adsorbate-free Ta(110), surface Ta atom (bonded to 10 Ta, and to 3 C and N of the adsorbate; 0.1 Å above the adsorbate-free surface's top heavy atom) beside intact adsorbed pyridine, adsorbed at a surface density of 0.81 × 10¹⁴ per cm² | r²SCAN on r²SCAN+rVV10 geometries | Bader charge of Ta (ground state) 0.53 e | Bader charge of Ta (with the core hole, counting its charge) -0.20 e
monoclinic ZrO2, titanium on the zirconium site | HSE06 (remark: less sure for a partly filled d or f shell; a charge may not be stable; the host's gap may be too narrow; this method missed its lab check) | transition level below conduction band (-1/-2) 0.14 eV
ABC-type thermal ALD of Ir on Ir(111) (A = IrH(PF3)4, B = O2, C = NH3), doses: 10 Pa for 2 s then 100 Pa for 10 s then 100 Pa for 10 s, with 5 s purges | a mean-field microkinetic model on rev-vdW-DF2 (worse than guessing on published processes) (remark: this model missed its lab check; no growth of Ir; that may be false, as this functional puts deposition too far uphill) | net Ir growth per cycle (300 °C) -0.012 atoms/nm²
low-cristobalite SiO2(101) (single-silanol coverage: 4.9 nm⁻²), band of the antisymmetric C-H stretch of CH3 bonded to O (2 modes per cell) at the reacting site after the step O-H* + SiMe3(OMe) → O-SiMe2(OMe)* + CH4, supercell cross-section 1.6 nm² | rev-vdW-DF2 (remark: not checked against measurements; the product may have lower forms) | infrared intensity (per cell, field normal to the surface) 5.0 km/mol
amorphous indium-gallium oxide (1:5 In:Ga), O atom (bonded to 1 In and 2 Ga; 3.56 Å from the defect) at an O vacancy (charge +2; the missing O was bonded to 3 Ga; nearest metals Ga at 2.1 Å, Ga at 2.4 Å, Ga at 3.0 Å, Ga at 3.1 Å and Ga at 3.6 Å) | LAK on r²SCAN geometries (remark: such values missed their lab check; a learned potential made the glass; includes a lasting rearrangement of the glass; the sign means little, as η is near 1) | quadrupole coupling C_Q of ¹⁷O -4.47 MHz
amorphous indium-gallium oxide (1:2 In:Ga), In atom (bonded to 5 O; to 6 O without the defect; 3.34 Å from the defect) at interstitial H (charge -1; as H on metal; nearest metals Ga at 1.8 Å, In at 2.1 Å, In at 2.4 Å, In at 3.3 Å and Ga at 3.5 Å) | HSE06 on r²SCAN geometries (remark: such values missed their lab check, which had only other elements; a learned potential made the glass; usually not the lowest form at this charge; includes a lasting rearrangement of the glass) | quadrupole coupling C_Q of ¹¹⁵In 411 MHz
β-Si3N4, palladium on the silicon site, charge +1, spin 1/2, about Cs symmetry, nucleus: Si with 4 N at 1.72 to 1.73 Å, 3.15 Å from the atom with the most spin, mean of 2 alike | HSE06 | net spin on the atom (in its Voronoi cell) 0.005 electrons | net s spin on the atom (in its PAW sphere) 0.001 electrons | net p spin on the atom (in its PAW sphere) 0.001 electrons | net d spin on the atom (in its PAW sphere) 0.004 electrons
initially bare GaN(10-10), after adsorbing 6.1 F per nm², 0.99 nm² cell | rev-vdW-DF2//r²SCAN+rVV10 (remark: a rebuilt layer, which a real surface needn't reach) | shift of the vacuum level from the unmodified surface (against the potential deep in the slab) 1.10 eV
a-InGaZnO (In:Ga:Zn = 4:1:1), O atom (bonded to 3 In and 1 Ga; 3.84 Å from the defect) at an O vacancy holding one H (charge -1; as H on metal; the missing O was bonded to 4 In; nearest metals In at 1.6 Å, In at 2.0 Å, In at 2.3 Å, In at 2.7 Å and In at 3.8 Å) | LAK on r²SCAN geometries (remark: such values missed their lab check; a learned potential made the glass; it may ionize in a larger cell; metals trap two of the electrons, and in HSE06 such forms are almost never as stable as charge +1) | quadrupole coupling C_Q of ¹⁷O -2.25 MHz
amorphous Ga-Zn oxide (Ga:Zn = 1:5), O atom (bonded to 4 Zn; 3.74 Å from the defect) (the lower in coupling of 2 such) at an O vacancy (charge 0; the missing O was bonded to 4 Zn; nearest metals Zn at 1.5 Å, Zn at 1.5 Å, Zn at 1.9 Å, Zn at 2.4 Å and Zn at 3.4 Å) | r2SCAN (remark: such values missed their lab check; a learned potential made the glass) | quadrupole coupling C_Q of ¹⁷O -2.52 MHz | field-gradient asymmetry η 0.26
reaction Rh(EtCp)(cod)* → Rh(cyclo[C(CHCH3)CHCHCHCH])(cod)* + H* on Rh(211) precovered with 7.9 O per nm², 1.78 nm² cell, cod: 1,5-cyclooctadiene | harmonic transition-state theory on rev-vdW-DF2 (remark: this method missed its lab check on clean surfaces' barriers; the barrier may be too high, as the path starts above the reactants' lowest state; the surface itself rearranges; the layer rearranges into a higher form than its reference, and a lower one may exist; may be too fast, as any rise to the separated fragments isn't counted) | log10 of the forward rate constant in s⁻¹ (200 °C) -1.4 | log10 of the forward rate constant in s⁻¹ (300 °C) 1.1 | log10 of the forward rate constant in s⁻¹ (400 °C) 2.8
Bi on Ni's site in amorphous Ni60Nb40, mean over sites | r2SCAN (remark: not checked against measurements; a learned potential made the glass; only 2 sites gave a value) | substitution energy (against bulk Bi and bulk Ni) 2.02 eV
zinc blende ZnO with Mn on 16.7% of the cation sites, stress-free, one quasi-random Zn40Mn8O48 cell | r²SCAN+rVV10 (remark: not checked against measurements; an electronic state is unsure) | lattice constant a 4.568 Å
NiCl2(10-14), ligand transfer Cl* + SiI(CH3)3 → I* + SiCl(CH3)3, which hands I to a top Ni atom (originally bonded to 5 Cl), 1.44 nm² cell | RPBE//r²SCAN+rVV10 (remark: not checked against measurements; includes a rearrangement after desorption) | desorption energy of the gaseous product -1.00 eV
interstitial O near the interface of amorphous Al2O3 on amorphous In3GaZn2O8, 7.3 Å into the amorphous In3GaZn2O8 from interface 2, bonded to 1 In + 1 O + 1 Zn at charge +2, bonded to 2 In + 2 Zn at charge -2 | HSE06 (remark: one site in one model; a metastable level; not converged with the cell's size; this method missed its lab check) | transition level above valence band of amorphous In3GaZn2O8 (+2/+1) 1.09 eV | transition level below conduction band of amorphous In3GaZn2O8 (+2/+1) 1.18 eV | transition level above valence band of amorphous Al2O3 (+2/+1) 1.55 eV | transition level below conduction band of amorphous Al2O3 (+2/+1) 3.89 eV
adsorbed chlorine atom on freestanding single-layer MoS2 (2H phase) under a biaxial tensile strain of 4% | r²SCAN+rVV10 (remark: not checked against measurements) | formation energy when neutral (from Cl2 gas) 0.43 eV
amorphous In-Ga-Zn oxide (In:Ga:Zn = 5:1:3), O atom (bonded to 1 In and 3 Zn; 3.02 Å from the defect) at an O vacancy (charge +2; the missing O was bonded to 3 In and 1 Zn; nearest metals Zn at 2.1 Å, In at 2.5 Å, In at 2.6 Å, In at 2.8 Å and Zn at 3.1 Å) | r2SCAN (remark: such values missed their lab check; a learned potential made the glass; includes a lasting rearrangement of the glass; the sign means little, as η is near 1) | quadrupole coupling C_Q of ¹⁷O 2.25 MHz | field-gradient asymmetry η 0.97
Pt at the Σ19 (116)[1-10] symmetric tilt grain boundary in bcc Mo, one solute atom per 0.61 nm² | PBEsol (remark: only its sign in r2SCAN was checked against measurements) | Rice-Wang change in the work of separation per solute atom (negative if embrittling) (solute left where the cleavage finds it) -0.17 eV
amorphous indium-zinc oxide (5:1 In:Zn), O atom (bonded to 3 In; 3.68 Å from the defect) at an O vacancy with one H 3.4 Å away (charge -1; as H on metal; the missing O was bonded to 3 In and 1 Zn; the metals nearest to the vacant site are In at 1.7 Å, In at 2.0 Å, In at 2.4 Å, In at 2.5 Å and Zn at 3.7 Å) | LAK on r²SCAN geometries (remark: such values missed their lab check; a learned potential made the glass; the structure isn't a minimum in HSE06; it may ionize in a larger cell; metals trap two of the electrons, and in HSE06 such forms are almost never as stable as charge +1) | quadrupole coupling C_Q of ¹⁷O 4.88 MHz
ZrSiO4 (I41/amd), nitrogen on the oxygen site complexed with a vacant oxygen site, charge +2, spin 1/2, about Cs symmetry, nucleus: Zr with 6 O at 2.05 to 2.33 Å and 1 N at 2.23 Å, 2.23 Å from the atom with the most spin | r²SCAN on HSE06 geometries (remark: the isotropic part is numerically unsure by about 3 MHz; the isotropic part lacks core polarization; in a test radical the isotropic part was over 25% off the all-electron value) | isotropic ⁹¹Zr hyperfine coupling a 15.6 MHz
4H-SiC (P63mc), magnesium on the silicon site complexed with sulfur on the carbon site, 4H structure, net charge 0, C3v-symmetric geometry | r2SCAN | mean distance from Mg to 3 C neighbours (for the defect's Mg) 2.024 Å | net spin moment 0 μB
bulk SiGe (F-43m) in which 1.56% of the silicon sites are occupied by sulfur (impurity density 3.7×10²⁰ cm⁻³), periodically doped ordered alloy, neutral dopants in the -43m-symmetric configuration, cell held at the pristine r2SCAN size and shape, no spin-orbit interaction | r2SCAN (remark: not checked against measurements; another form is close in energy, and other methods may prefer it; its carriers are neither clearly free nor bound) | shift of the valence band edge on doping (aligned at the host's cores) -0.047 eV | spectral weight kept by the valence band edge 97 % | share of the valence band edge on S 0.8 %
clean InP(110), surface In atom (bonded to 3 P, and to O of the adsorbate; 0.5 Å below the adsorbate-free surface's top heavy atom; one of 2 alike) beside intact adsorbed MoO2Cl2, adsorbed at a surface density of 0.68 × 10¹⁴ per cm² | r²SCAN+rVV10 | shortest bond length In-P 2.52 Å | longest bond length In-P 2.54 Å | bond length In-O (to the adsorbate) 2.36 Å
theta-Al2O3, magnesium on the aluminum site complexed with magnesium on the aluminum site, charge 0, spin 1, on the Al site with 6 O at a mean 1.93 Å and the Al site with 6 O at a mean 1.93 Å, about Ci symmetry, nucleus: O with 2 Al at 1.75 to 1.92 Å and 2 Mg at 2.01 to 2.06 Å, 2.83 Å from the atom with the most spin, mean of 2 alike | r²SCAN on HSE06 geometries (remark: in a test radical the isotropic part was over 25% off the all-electron value) | isotropic ¹⁷O hyperfine coupling a -2.67 MHz | axial ¹⁷O hyperfine coupling b (A∥ = a + 2b) -3.85 MHz
HfO2(-111) (monoclinic, hydroxylated, terminal OH 2.3/nm², bridging OH 2.3/nm²), band of the antisymmetric Ru-C stretch of CH bonded to two C and Ru (one mode per cell) at the reacting site after the step O-H* + RuCp2 → O-Ru(C5H5)* + CpH, supercell cross-section 1.3 nm² | PBEsol (remark: not checked against measurements; the product may have lower forms; less sure, as it couples to atoms that were held) | infrared intensity (per cell, field normal to the surface) 7.3 km/mol
Ag atom dissolved interstitially in amorphous Si4O5N2, total charge +1, sample mean over the set of cells | RPA on r²SCAN's orbitals (remark: not checked against measurements; a learned potential made the glass; from 1 of 2 cells) | change from r2SCAN in the barrier to migrate 10 Å from its lowest site -0.02 eV
HfSiO4 (I41/amd), Pt on Si's site | HSE06 (remark: spin-orbit coupling matters here, and is left out; less sure for a partly filled d or f shell; the host's gap may be too narrow) | transition level above valence band (+2/+1) 0.59 eV | transition level below conduction band (+2/+1) 6.66 eV | transition level above valence band (+1/0) 1.55 eV | transition level below conduction band (+1/0) 5.70 eV | transition level above valence band (0/-1) 3.23 eV | transition level below conduction band (0/-1) 4.02 eV
Y at an Ni site in a-Ni50Ta50, averaged over the different sites | r2SCAN (remark: a learned potential made the glass) | Bader charge of Y 1.25 e | Bader volume of Y 13.4 Å³ | magnetic moment of Y 0 μB | distance from Y to its nearest atom 2.50 Å
gaseous Ti(allyl)Cl3, name: (allyl)trichlorotitanium | ωB97M-V//ωB97X-D3(BJ) (remark: not checked against measurements; unsure, as CCSD(T) disagrees) | adiabatic ionization energy (the cation is rearranged) 8.49 eV
amorphous Ga-Zn oxide (Ga:Zn = 2:1), O atom (neighbours Ga at 1.84 Å (which has 5 O), Ga at 1.86 Å (4 O), Ga at 1.96 Å (3 O); 2.85 Å from the defect) at an O vacancy (charge 0; the missing O was bonded to 3 Ga; nearest metals Ga at 1.5 Å, Ga at 1.9 Å, Ga at 2.2 Å, Ga at 3.1 Å and Zn at 3.4 Å), 1 eV broadening, energy scale calibrated to ZnO's measured peak | r²SCAN with half a core hole (remark: such values missed their lab check; a learned potential made the glass; includes a lasting rearrangement of the glass) | onset of the O K-edge absorption (where the cross-section reaches 0.25 Mb) 533.01 eV | centroid of the O K-edge absorption (over 528 to 548 eV) 539.23 eV | peak energy of the O K-edge absorption (1st of 3 peaks) 536.7 eV | peak energy of the O K-edge absorption (2nd of 3 peaks) 538.6 eV | peak energy of the O K-edge absorption (3rd of 3 peaks) 543.8 eV
IrAl (Pm-3m), interstitial iodine diffusion | r²SCAN + harmonic transition-state theory (remark: not checked against measurements; the real crystal is probably full of vacancies, unlike this ideal one; the small cell strains the interstitial, raising its energy; the small cell strains the saddle, raising its energy; most of the impurity would be trapped at vacancies, so a measured diffusivity would be lower) | log10 of the diffusivity in m²/s (100 °C) -23.8 | log10 of the diffusivity in m²/s (400 °C) -16.3 | log10 of the diffusivity in m²/s (800 °C) -12.8 | activation energy of diffusion (Arrhenius slope at 400 °C) 1.25 eV | log10 of the diffusion prefactor D0 in m²/s (400 °C) -6.9
H-containing amorphous SiOCN (11 at.% H, simulated as Si40O40N18C10H14), reaction Si-C + H2S → Si-SH + H-C of one molecule with one Si-C bond, at a representative 1.88 Å Si–C bond, attacked Si coordinated by 2 O, 1 N and 1 C, leaving C by 2 H and 2 Si at 106°, 106° and 129° to the bond | transition-state theory on r²SCAN+rVV10 (remark: not checked against measurements; the glass is a bond-switching model; no tunnelling or back reaction) | log10 of the prefactor in s⁻¹ (including the zero-point term, 900 °C) 13.4